First-principles data

* MoLiO₃ (P-1): r2SCAN enthalpy of formation -2.12 eV/atom
* AgAlP2Se6 (C2): HSEsol enthalpy of formation -0.41 eV/atom
* Ni₃Co₂Mn₄Mg (Pm): r2SCAN enthalpy of formation -0.21 eV/atom
* MgHSCl (P63mc): r²SCAN+rVV10 enthalpy of formation -1.29 eV/atom